- ScSBr (space group Pmmn, orthorhombic): r2SCAN+rVV10 energy above the convex hull 0.0 meV atom⁻¹, cohesive energy 5.03 eV atom⁻¹, theoretical density 3.43 g cm⁻³
- Bi2GeS4 (space group Pnma), (011) surface, ending in S over BiS, from the bulk band edges: r2SCAN+rVV10 IP 5.33 eV
- C15 PuRh₂(110) surface, terminated by a half layer of PuRh over Rh, PuRh, Rh, PuRh, Rh, PuRh and Rh: r²SCAN local magnetic moment of the topmost Pu atoms 4.38 μ_B
- Ag2BeSiS4 (space group I-4), Si on S's site, in the growth that favours it most: r2SCAN with HSE06 band edges (remark: further charges may be stable) defect formation energy at the valence band maximum (q = -2) 8.99 eV